DFT results

CuAu8In2 (space group C2/m) by r2SCAN meta-GGA -> permittivity at 633 nm (ε1) -14, permittivity at 633 nm (ε2) 9.8
K2AgZnBr5 (space group Cmc21) by r2SCAN with spin–orbit coupling -> valence spin splitting 2 meV, valence spin splitting coefficient α 0.05 eV Å, conduction spin splitting 0.00 meV, conduction spin splitting coefficient α 0.08 eV Å
NiPt3Ge4 (space group #6) by r2SCAN meta-GGA -> interband ε2 (3 eV) 16, interband ε2 (5 eV) 11
ErCuW2O8 (space group #13) by r2SCAN meta-GGA -> nearest neighbours (W–O) 1.79 Å, nearest neighbours (Cu–O) 2.03 Å, nearest neighbours (Er–O) 2.19 Å
LaNiRhSi2 (space group #129) by r2SCAN meta-GGA -> unscreened plasma energy of free electrons 3.65 eV, least unscreened plasma energy over polarisations 2.00 eV, lowest plasmon 16.01 eV, sunlight absorbed by an opaque piece 46 %, daylight through a 10 nm film 27 %, width of hyperbolic range 0.00 eV
C6H12CaO12S2 (space group #2) by r2SCAN+rVV10 -> elastic constant (C11) 29.1 GPa, elastic constant (C12) 10.0 GPa, elastic constant (C13) 10.5 GPa, elastic constant (C22) 36.1 GPa, elastic constant (C23) 17.2 GPa, elastic constant (C33) 99.3 GPa
CaScAl2 (space group #123) by r2SCAN meta-GGA -> field gradient Vzz (Ca) -0.98 ×10²¹ V/m², field gradient's asymmetry (Ca) 0.00, quadrupole coupling size (Ca) 0.968 MHz, highest NQR line (Ca) 0.208 MHz, field gradient Vzz (Sc) 1.99 ×10²¹ V/m², field gradient's asymmetry (Sc) 0.00
IrAsO4 (space group I41md) by r2SCAN meta-GGA -> states at Fermi level with spin-orbit coupling 0.18 per eV per atom
TaVRu (space group #107) by r2SCAN meta-GGA (remark: metallic, and in good metals electrons carry most of the heat) -> bulk over shear modulus 2.31, longitudinal sound speed 5.54 km/s, transverse sound speed 2.90 km/s, mean sound speed 3.25 km/s, Debye temperature 393 K, minimum lattice thermal conductivity 1.0 W/(m K)
RbMgMnCl6 (space group #5) by r2SCAN+U+rVV10 -> field gradient Vzz (Rb) -3.54 ×10²¹ V/m², field gradient's asymmetry (Rb) 0.25, quadrupole coupling size (Rb) 11.4 MHz, highest NQR line (Rb) 5.77 MHz, field gradient Vzz (Mg) 0.73 ×10²¹ V/m², field gradient's asymmetry (Mg) 0.88
SrCaAu4Zn2 (space group R-3m) by r2SCAN meta-GGA -> reflectance (450 nm) 60 %, reflectance (550 nm) 66 %, reflectance (633 nm) 71 %, reflectance (650 nm) 71 %
Li4BeN2 (space group #166) by r2SCAN meta-GGA -> electron density of states mass 1.4 m_e, effective density of conduction states at 300 K 4.2e+19 per cm³, distance to the next conduction band 2.87 eV, hole mass 1.5 m_e, hole density of states mass 3.1 m_e, effective density of valence states at 300 K 1.3e+20 per cm³